First-principles data

Ge4Se3S (space group P-1, triclinic), tungsten-for-germanium substitution (WGe), at the 2i position of the ordered alloy, a site surrounded by 1 S and 2 Se atoms at 2.53 Å on average / DD-RSH-CAM (remark: spin-orbit coupling matters here, and is left out; less sure for a partly filled d or f shell) / donor level (1+/0) above Ev 0.74 eV / donor ionization energy (1+/0) 0.68 eV / acceptor ionization energy (0/1−) 0.99 eV / acceptor level (0/1−) below Ec 0.42 eV